At the r2SCAN level, the dilute limit of Cu doping in Hf (space group P6/mmm) shows a copper heat of solution of 0.41 eV, a solution energy of Cu referenced to its chemical potential at saturation of 0.87 eV, a Cu-induced volume change per dopant atom of -8.1 Å3 and a ΔH_sol(saturation) − ΔH_sol(elemental reference) of 0.46 eV.
At the r2SCAN level, a dilute Cu solute in Ta3VN4 (space group P-6m2) shows a copper heat of solution of 2.32 eV, a solution energy of Cu referenced to its chemical potential at saturation of 2.32 eV, a Cu-induced volume change per dopant atom of -1.9 Å3 and a ΔH_sol(saturation) − ΔH_sol(elemental reference) of 0.00 eV.